We ran r2SCAN+rVV10 on Sr23MoSi7PO8 in Pm, #6 and found that its average volume per atom is 24.8 Å^3/atom.
We ran r²SCAN on the (10-14) surface of PbMg8Si7F48 in R-3 and found that its surface energy σ is 0.89 J/m².
When NaAc3CdO6 in R-3c is calculated with r²SCAN, the elastic shear modulus is 50 GPa and the elastic modulus is 132 GPa.
When a (0001) slab of Ni10Pt9H2 in R-3m, #166 is calculated with r²SCAN, the surface energy σ is 1.12 J/m².
We ran r²SCAN on the neutral calcium vacancy (V_Ca) in CaRh3Si2 in Imma, #74 (in the calcium-rich limit) and found that its defect formation energy is 3.93 eV.
We ran PBEsol on Zr2Ge in I4/mcm and found that its elastic shear modulus is 88 GPa and its elastic modulus is 216 GPa.
When 2H-zinc sulphide is calculated with r2SCAN's bands and phonons, by Fröhlich's formula, the larger of the electron and hole Fröhlich coupling constants, using r2SCAN phonons is 1.1.
When KCu2O2 in I4_1/amd, #141 is calculated with r²SCAN, the largest local moment is 0.30 Bohr magnetons, the μ_0M is 0.14 T, the abs(P(E_F)) is 100 % and the lowest energy among non-FM spin configurations, referenced to FM is 9 meV per magnetic atom.
When a (11-20) slab of K12BiNb3O16 in R3m, #160 is calculated with r²SCAN, the surface energy σ is 0.62 J/m².
We ran r2SCAN+rVV10 on a (201) slab of PbInTeI in C2/m, #12 and found that its surface energy σ is 0.27 J/m².
We ran HSE06 on MgGa3GeP5 in I-42d, #122 and found that its computed bandgap energy is 2.18 eV.
When Ni2Sn5 in P4/nmm, #129 is calculated with r²SCAN, the elastic shear modulus is 34 GPa and the elastic modulus is 90 GPa.
When a (1-11) slab of Tl2GeO3 in P-1, #2 is calculated with r²SCAN, the surface energy σ is 0.24 J/m².
When CuNbWO6 in R3 is calculated with r2SCAN+U, the computed bandgap energy is 1.59 eV.
When trigonal Te in P3121 is calculated with r2SCAN+rVV10, the net magnetic moment μ is 0.00 μB/atom.
When TiMnCo2Sb2 in I-42d, #122 is calculated with the study of a magnetic slab (r2SCAN), the increase in the most magnetic element's local moment at the surface is 0.18 Bohr magnetons.
When Na2CuVO4 in Pc is calculated with HSE06, the computed smallest direct band-gap energy E_g,dir is 2.87 eV.
We ran r²SCAN on the (-143) surface of CdSn3O7 in P-1 and found that its surface energy σ is 1.17 J/m².
When a (20-1) slab of Ag2Nb7O19 in C2, #5 is calculated with r²SCAN, the surface energy σ is 0.84 J/m².
We ran r²SCAN on a (110) slab of Sc2InGe2 in P4/mbm, #127 and found that its surface energy σ is 0.84 J/m².
We ran r2SCAN+rVV10 on LiNbO3-type magnesium metastannate and found that its D_calc is 5.75 g/cc, its energy above the lowest-energy combination of other phases is 0 meV/atom and its E_coh is 5.15 eV atom⁻¹.
We ran RPBE on a (100) slab of Cu4Al3Te7 in Cmc2_1, #36 and found that its H adsorption energy (RPBE) is 0.16 eV, its E_ads of CO (RPBE) is -0.42 eV and its RPBE ΔΔE_ads (H − CO) is 0.58 eV.
We ran LDA on a (001) slab of Au5Zn in C2/m, #12 and found that its surface energy σ is 1.06 J/m².
We ran r2SCAN+rVV10 on the (0001) surface of Ba3NF3 in R-3 and found that its surface energy σ is 0.41 J/m².
When TaNb in P4_2/mmc, #131 is calculated with r²SCAN, the E_coh is 7.15 eV atom⁻¹ and the N(E_F) is 0.955 per eV per atom.
When Be2SbI in Pna2_1, #33 is calculated with r²SCAN, the elastic shear modulus is 29 GPa and the elastic modulus is 69 GPa.
When NaOH·H2O in Pbca, #61 is calculated with HSE06, the computed bandgap energy is 6.01 eV.
When Lu6Y4Te15 in C2/m, #12 (temperature: 300, carriers: electrons, doping: 19) is calculated with r²SCAN, the n-type power factor anisotropy at 300 K (AMSET, best-axis peak over worst-axis value at the same doping) is 25.3, the peak n-type ZT at 300 K with an assumed lattice thermal conductivity is 0.39, the CBM deformation potential E_def is 2.6 eV and the ε_∞ (AMSET input) is 8.4.
When Hg2Zn2Ti9N8 in P-3m1, #164 is calculated with r²SCAN, the net magnetic moment μ is 0.00 μB/atom.
We ran r²SCAN on TiWO5 in Cc and found that its net magnetic moment μ is 0.00 μB/atom.
When Ti2TaNbC4 in I-4m2, #119 is calculated with r²SCAN, the elastic shear modulus is 221 GPa and the elastic modulus is 532 GPa.
When a (001) slab of SrRh2O4 in Pnma, #62 is calculated with r²SCAN, the surface energy σ is 1.57 J/m².